Simulation summary

Task: estimate the DFT-r2SCAN result for Ti₄NiSi (P4/mcc).
Answer: largest atomic moment 0.46 μB, magnetisation 0.00 T, size of the spin polarisation at Fermi level 0.00 % and lead of parallel spins over the best other order -9 meV per magnetic atom

Q: What does DFT-r2SCAN give for CaMnN₂ (Fdd2)?
A: The largest atomic moment is 2.54 μB, the magnetisation is 0.70 T, the size of the spin polarisation at Fermi level is 100 % and the lead of parallel spins over the best other order is 6 meV per magnetic atom.

Q: What does r2SCAN+rVV10 give for Ag₂MnSe₃S (P2₁)?
A: The largest atomic moment is 4.21 μB, the magnetisation is 0.00 T and the lead of parallel spins over the best other order is -49 meV per magnetic atom.

Q: What does DFT-r2SCAN give for MnCoGe₂ (Pmn2₁)?
A: The largest atomic moment is 2.95 μB, the magnetisation is 0.60 T and the size of the spin polarisation at Fermi level is 57 %.

Q: What does r2SCAN+U give for Ni2InGaO5 (P21/c)?
A: The largest atomic moment is 1.68 μB, the magnetisation is 0.00 T and the lead of parallel spins over the best other order is -40 meV per magnetic atom.

Q: What does DFT-r2SCAN give for La2TiAu4O2 (I4/mmm) (remark: the magnetic order is undecided)?
A: The largest atomic moment is 0.74 μB, the magnetisation is 0.00 T, the size of the spin polarisation at Fermi level is 0.00 % and the lead of parallel spins over the best other order is -11 meV per magnetic atom.

Task: estimate the DFT-r2SCAN result for Ba2AgC (R-3m) (remark: the magnetic order is undecided).
Answer: largest atomic moment 0.06 μB, magnetisation 0.02 T and size of the spin polarisation at Fermi level 4 %

Task: estimate the DFT-r2SCAN result for ZnNbF6 (P21).
Answer: largest atomic moment 0.48 μB, magnetisation 0.00 T and lead of parallel spins over the best other order -11 meV per magnetic atom

Task: estimate the r2SCAN+rVV10 result for CuZrSbO₅ (R3m) (remark: the magnetic order is undecided).
Answer: largest atomic moment 0.23 μB, magnetisation 0.04 T, size of the spin polarisation at Fermi level 16 % and lead of parallel spins over the best other order 0.0 meV per magnetic atom

Task: estimate the DFT-HSE06 result for TlMg₂OsO₆ (R3).
Answer: largest atomic moment 1.43 μB, magnetisation 0.00 T and lead of parallel spins over the best other order -41 meV per magnetic atom

Task: estimate the r2SCAN+U result for Na2WTcO6 (P21/c).
Answer: largest atomic moment 1.50 μB, magnetisation 0.00 T and lead of parallel spins over the best other order -147.7 meV per magnetic atom

Task: estimate the DFT-r2SCAN result for CrZn2 (P63/mmc).
Answer: largest atomic moment 3.68 μB, magnetisation 0.00 T, size of the spin polarisation at Fermi level 0.00 % and lead of parallel spins over the best other order -496.7 meV per magnetic atom

Task: estimate the DFT-PBEsol result for Fe₃Ni (P6₃/mmc).
Answer: largest atomic moment 1.40 μB, magnetisation 0.00 T, size of the spin polarisation at Fermi level 0.00 % and lead of parallel spins over the best other order -34 meV per magnetic atom

Q: What does DFT-r2SCAN give for YCo₂ScO₆ (P31m)?
A: The largest atomic moment is 2.76 μB, the magnetisation is 0.07 T and the lead of parallel spins over the best other order is -117 meV per magnetic atom.

Q: What does r2SCAN+U give for Co₈(AsPO₇)(P₂O₇)₃ (P1) (remark: the magnetic order is undecided)?
A: The largest atomic moment is 2.65 μB, the magnetisation is 0.00 T and the lead of parallel spins over the best other order is -3 meV per magnetic atom.

Q: What does DFT-r2SCAN give for ordered K₀.₅Na₀.₅TcO₃ (P4/mmm)?
A: The largest atomic moment is 0.69 μB, the magnetisation is 0.00 T, the size of the spin polarisation at Fermi level is 0.00 % and the lead of parallel spins over the best other order is -30 meV per magnetic atom.

Task: estimate the r2SCAN+U result for V₃Si₂O₈ (Pc).
Answer: largest atomic moment 1.94 μB, magnetisation 0.00 T and lead of parallel spins over the best other order -93 meV per magnetic atom

Q: What does r2SCAN+rVV10 give for NiMnTe₃ (Cm)?
A: The largest atomic moment is 3.87 μB, the magnetisation is 0.00 T, the size of the spin polarisation at Fermi level is 0.00 % and the lead of parallel spins over the best other order is -9 meV per magnetic atom.

Q: What does r2SCAN+rVV10 give for MgSc₂TaS₆ (P-1)?
A: The largest atomic moment is 0.18 μB, the magnetisation is 0.00 T, the size of the spin polarisation at Fermi level is 0.00 % and the lead of parallel spins over the best other order is -15 meV per magnetic atom.

Task: estimate the DFT-r2SCAN result for Cr₆Ru (R-3m).
Answer: largest atomic moment 2.58 μB, magnetisation 0.00 T, size of the spin polarisation at Fermi level 0.00 % and lead of parallel spins over the best other order -253 meV per magnetic atom

Q: What does r2SCAN+U give for Mn₂Au₂O₅ (P2₁/m)?
A: The largest atomic moment is 2.70 μB, the magnetisation is 0.00 T and the lead of parallel spins over the best other order is -4 meV per magnetic atom.

Task: estimate the r2SCAN+U result for InV3O8 (C2/c).
Answer: largest atomic moment 1.50 μB, magnetisation 0.15 T and lead of parallel spins over the best other order 1 meV per magnetic atom

Task: estimate the DFT-r2SCAN result for ZnMnVN₃ (C222₁).
Answer: largest atomic moment 3.54 μB, magnetisation 0.00 T and lead of parallel spins over the best other order -201.1 meV per magnetic atom

Task: estimate the r2SCAN+rVV10 result for Nb₃SbS₆ (R3m) (remark: the magnetic order is undecided).
Answer: largest atomic moment 0.10 μB, size of the spin polarisation at Fermi level 5 % and lead of parallel spins over the best other order 4 meV per magnetic atom

Q: What does r2SCAN+U give for Zn₃FeO₄ (P1)?
A: The largest atomic moment is 3.25 μB, the magnetisation is 0.00 T, the size of the spin polarisation at Fermi level is 0.00 % and the lead of parallel spins over the best other order is -106 meV per magnetic atom.

Q: What does r2SCAN+U give for LaMnAlO₄ (P1)?
A: The largest atomic moment is 4.24 μB and the lead of parallel spins over the best other order is -88 meV per magnetic atom.

Task: estimate the r2SCAN+U result for Zn3CoO4 (P3m1).
Answer: largest atomic moment 2.46 μB, magnetisation 0.00 T and lead of parallel spins over the best other order -52 meV per magnetic atom

Task: estimate the DFT-r2SCAN result for perovskite GdScO₃.
Answer: largest atomic moment 6.85 μB, magnetisation 0.00 T and lead of parallel spins over the best other order -1.6 meV per magnetic atom

Q: What does DFT-r2SCAN give for CaSc₅V₃ (P4/nmm)?
A: The largest atomic moment is 1.86 μB, the magnetisation is 0.00 T and the size of the spin polarisation at Fermi level is 0.00 %.

Q: What does r2SCAN+rVV10 give for MnSi₂Bi (P1)?
A: The largest atomic moment is 1.52 μB, the magnetisation is 0.01 T and the size of the spin polarisation at Fermi level is 17 %.

Q: What does DFT-r2SCAN give for TaMoCrC (P4/nmm)?
A: The largest atomic moment is 2.96 μB, the magnetisation is 0.00 T and the size of the spin polarisation at Fermi level is 0.00 %.

Task: estimate the DFT-r2SCAN result for TbCoIn₂ (Pmma) (remark: 4f moments left out; the magnetic order is undecided).
Answer: largest atomic moment 1.94 μB, magnetisation 0.00 T, size of the spin polarisation at Fermi level 0.00 % and lead of parallel spins over the best other order -1 meV per magnetic atom